{"compound": "R-3 ZnPtF6(01-12) on R-3m Sr3P2O8(01-12), fit 2", "method": "r2SCAN+rVV10 with HSE06 band edges", "valence offset (film less substrate) [eV]": -0.859, "conduction offset (film less substrate) [eV]": -4.13}